## VPd<sub>3</sub> in Fmmm, +2% biaxial strain in the (001) plane, other dimensions held
GGA-PBEsol results
total magnetic moment per atom: 0.00 μB per atom

## Nb<sub>2</sub>Au<sub>4</sub>Cd<sub>3</sub> in P-3m1
HSEsol results
density of states within about 0.2 eV of the Fermi energy: 0.419 states/eV per atom

## PtPdGeSi in P4mm
DFT-LDA results
volume: 14.7 Å³/atom

## BaSrScNbO<sub>6</sub> in R3
r²SCAN results
remark: doubtful: two programs disagree under PBEsol
hole conductivity effective mass (directional harmonic mean): 2.539 m₀

## MoWC2 in P-6m2
MACE-MPA-0 (machine-learned potential) results
volume: 10.3 Å³/atom

## Al<sub>2</sub>Nb<sub>2</sub>C<sub>3</sub> in C2/m
PET-MAD-S 1.6 (machine-learned potential) results
lowest ω<sub>opt</sub>(Γ) (< 0 if imaginary): 175.2 cm-1

## W<sub>2</sub>Nb<sub>2</sub>CN in P3m1
MACE-MPA-0 (machine-learned potential) results
E<sub>f</sub>: -0.35 eV/atom

## TlNa<sub>2</sub>Bi in Pmmn
HSE results
remark: doubtful: it includes the strain energy of another functional's geometry
E<sub>f</sub>: -0.33 eV/atom

## LuZrSi<sub>2</sub> in Amm2, on the lattice of YLuSi2
PET-OMat-S (machine-learned potential) results
Voigt–Reuss–Hill shear modulus: 55.69 GPa
modulus of elasticity (Hill average): 133.9 GPa
Poisson's ratio from the Hill-averaged bulk and shear moduli: 0.202
longitudinal sound velocity v<sub>l</sub> (polycrystalline): 4.838 km/s
transverse acoustic velocity v<sub>T</sub> in polycrystalline form: 2.955 km/s
Debye temperature from elastic constants: 352.2 K

## TeSO<sub>4</sub> in C2/c
HSE06+D3 results
calculated minimum direct band gap: 4.041 eV
hole conductivity effective mass (directional harmonic mean): 2.295 m₀

## SnMg<sub>2</sub>S<sub>3</sub> in P3m1
HSE results
calculated minimum direct band gap: 1.836 eV

## Cd4SSe3 in Amm2
r²SCAN results
E<sub>f</sub>: -0.76 eV/atom